{"compound": "tetragonal Nb1 V1 W1", "space_group": "I4mm", "method": "SevenNet-l3i5 (machine-learned potential)", "ΔHf [eV/atom]": -0.1}